1. Si on C's site near the interface of nitrided SiO2 on the polar faces of 4H-SiC, 0.7 Å into the 4H-SiC from interface 1, the Si face, (0001), of 4H-SiC against nitrided SiO2, at a site bonded to 4 Si: HSE06 hybrid DFT (remark: one site in one model; one charge is only metastable; includes a wider rearrangement of the stack; its rebonding leaves an atom further out short of a bond; this method missed its lab check; includes rebonding) Franck–Condon level for +3 → +2 above the valence band top of 4H-SiC 1.34 eV, Franck-Condon shift in the final state of the +3 → +2 charge transition 1.98 eV, mass-weighted distortion ΔQ (+3/+2) 24.2 amu^½ Å